Task: estimate the ωB97M-V//r2SCAN+rVV10 result for the reaction [C5H9O2]* + HfCp(NMe2)3 → NMe2* + [C5H9O2]Hf(C5H5)(NMe2)2 (HfCp(NMe2)3 = (cyclopentadienyl)tris(dimethylamido)hafnium) at a full inhibitor layer of pivalic acid (bound by tBuCOOH + NH2* → C5H9O2* + NH3; 3.4 per nm²), less one molecule per cell, on NH₂/NH-terminated amorphous Si₃N₄ (4.3 NH₂/nm², 4.3 NH/nm²) (1.16 nm² cell) (remark: not checked against measurements; from a constrained structure, not a true saddle; its edge-sharing tetrahedra may be unusually reactive; one patch of a glass that a learned potential made; the slab has a lower form).
Answer: ETS relative to the separated reactants 3.28 eV and energy barrier with respect to the adsorbed state 4.20 eV

Task: estimate the r2SCAN+rVV10 result for the reaction O-H* + Hf(NMe2)4 → O-Hf(NMe2)3* + HNMe2 (Hf(NMe2)4 = tetrakis(dimethylamido)hafnium) on amorphous InGaZnO₄ with 6.9 OH per 100 Å² of surface (1.16 nm² cell) (remark: one patch of a glass that a learned potential made; the slab has a lower form).
Answer: H–N separation at the saddle point for the bond that forms 1.45 Å, Hf–O separation at the saddle point for the bond that forms 2.18 Å, dTS(O–H) of the bond cleaved in the reaction 1.11 Å, dTS(Hf–N) of the bond cleaved in the reaction 2.25 Å, lower limit of the transition-state imaginary frequency 478 cm-1 and ZPE contribution to the energy of the transition state measured from the separated reactants 0.04 eV

Task: estimate the PBEsol on HSE06 geometries result for a complex of As at a substitutional site and Pt at a substitutional site in Si (charge -1, spin 1, about C3v symmetry, nucleus: Pt with 3 Si at 2.31 Å and 1 As at 2.42 Å, part of the defect and with the most spin) (remark: transition-metal guests' couplings missed their lab check; the ground state is unsure; sensitive to the k-mesh; the orbital term is left out, and may be large).
Answer: axial hyperfine parameter b for platinum-195 (defined by A∥ = a + 2b) -78.6 MHz

Task: estimate the r2SCAN+rVV10 result for Sn_6/Gr (unreacted with the surface) (remark: this method missed its lab check).
Answer: energy of the heaped or upright form less the flat-lying form -1.37 eV